Crystal & Space group & Functional & Electronic DOS in a window of about ±0.2 eV centered on the Fermi energy [states/eV per atom] & avg. Fermi velocity vF [10⁵ m/s] \\
\hline
Pd & Cmcm, No. 63 & DFT (PBE) & 1.566 & 3.280 \\
Cu₃Ru & R-3m, No. 166 & DFT (r2SCAN) & 0.707 & 4.634 \\